Na$_{2}$HgSnSe$_{3}$S (P1) was studied in HSE06 (remark: doubtful: it includes the strain energy of another functional's geometry), where its enthalpy of mixing ΔH$_{mix}$ from the I$\bar{4}$ end members Na$_{2}$HgSnSe$_{4}$ and Na$_{2}$HgSnS$_{4}$ equals 1.237 meV per atom.